Calculated properties

crystal; symmetry; case; method; remark; formation energy relative to the most stable Hf site in the extreme Ru-rich limit, where a native defect has zero formation energy [eV]; formation energy relative to the most stable Hf site in the extreme Al-rich limit, where a native defect has zero formation energy [eV]; E_f − E_f,min for Hf sites at mid-range chemical potentials [eV]
RuAl; Pm-3m; Hf on Al's site; RPBE; not checked against measurements; 0.00; 0.00; 0.00